Computed values

At the HSE level, a V_{N}-Ti_{Si} pair in β-Si3N4 (charge -3, spin 1, on the N site with 3 Si at a mean 1.74 Å, about Cs symmetry, nucleus: N with 3 Si at 1.71 to 1.83 Å, 3.76 Å from the atom with the most spin, mean of 2 alike) (remark: the ground state is unsure) shows an a_iso(¹⁴N) of 5.42 MHz, an axial part b of the ¹⁴N hyperfine interaction (A∥ = a_iso + 2b) of 0.34 MHz, a ¹⁴N quadrupole coupling constant e²qQ/h of -2.28 MHz, a η of 0.16, a spin density integrated over the atom's Voronoi cell of 0.019 electrons and a N_s↑ − N_s↓ in the atom's PAW sphere of 0.003 electrons.